Simulation summary

S at the Br position in rhombohedral RbZn<sub>2</sub>BO<sub>3</sub>Br<sub>2</sub> [R32, no. 155] (1 in 8) was studied in r2SCAN+D4, where its total spin magnetic moment of the cell equals 1 Bohr magnetons and its maximum local spin moment equals 0.572 Bohr magnetons.